Simulation summary

## SrMgZnGa$_2$ (space group I$\bar{4}$m2, No. 119), under 4 GPa
PET-OMat-S (machine-learned potential) results
remark: without LO-TO splitting
maximum zone-center phonon frequency (no LO-TO splitting): 258 cm^-1

## YV$_2$Sn$_2$ (space group I4/mmm, No. 139)
LDA results
remark: without LO-TO splitting
maximum zone-center phonon frequency (no LO-TO splitting): 282 cm^-1